Computed values

- C₁₅H₁₈ClNO [P2₁]: r2SCAN+rVV10 me* 5.20 m₀
- CaSeO₄ [P2₁/c]: r²SCAN me* 0.63 m₀
- C16H11N3 [P-1]: r2SCAN+rVV10 me* 6.70 m₀
- Cu₂GdLa₃O₈ [P4mm]: r²SCAN me* 0.78 m₀